Simulation summary

ZrO2 (polar orthorhombic, No. 29) doped with Y and Ta on 12.5% and 12.5% of the cation sites respectively, zero external stress, single Zr24Y4Ta4O64 SQS cell, concerted ferroelectric switching via tetragonal geometry | r²SCAN (remark: not checked against measurements) | polarisation switching barrier 27.9 meV per formula unit | energy of the switched state relative to the initial state, with the dopant sites unchanged -1.7 meV per formula unit | half the switched polarization along c 49.7 μC cm⁻²
(10-10) face of AlN whose topmost Al atoms each carry one NH2 and whose topmost N atoms each carry one H, band of the C-H stretch of CH3 bonded to N (the 2nd highest in wavenumber of 3 such; 2 modes per cell) at the reacting site after the step N-H* + Hf(NEtMe)4 → N-Hf(NEtMe)3* + HNEtMe, cell area 0.9 nm² | rev-vdW-DF2 (remark: the product may have lower forms) | harmonic vibrational frequency (intensity-weighted average) 2878 cm⁻¹
AlPd (space group P213), Cl atom occupying an Al lattice site | PBEsol + defect scattering theory (remark: not checked against measurements) | specific residual resistivity (dilute limit) 52.3 μΩ cm per at.%
ferroelectric orthorhombic (Pca2_1) Hf0.5Zr0.5O2 with 6.25% uncompensated oxygen vacancies (per O site), stress-free, Hf16Zr16O60 SQS supercell, one configuration | r2SCAN+rVV10 | average QTAIM atomic charge of Hf 2.69 e | average QTAIM atomic charge of Zr 2.42 e | average QTAIM atomic charge of O -1.36 e